TaWMo2N4 (P-3m1), neutral H interstitial, 32-atom cell by DFT-HSE06 => density of states within about 0.4 eV of the Fermi energy 0.288 states/eV per atom
W2TiMoS8 (Pmm2), O substituting for S (next to 2 Mo and 1 W), 1 in 32 by DFT-PBEsol => density of states within about 0.4 eV of the Fermi energy 0.276 states/eV per atom